Computed values

r2SCAN gives Cu occupying a Ru site at the coincidence-site-lattice Σ7 (321)[-111] symmetric tilt boundary in CsCl-type RuAl (Ru-site substitution at the loosest site, GB area per solute 1.00 nm²) (remark: not checked against measurements) an E_seg relative to a substitutional site in bulk RuAl (negative if bound) of 0.30 eV.